Cd3Zn2SeTe4 (space group Imm2) by r2SCAN -> conduction-band effective mass 0.10 m₀
Na2AlScTeSe3 (space group C2/m) by PBEsol -> conduction-band effective mass 0.38 m₀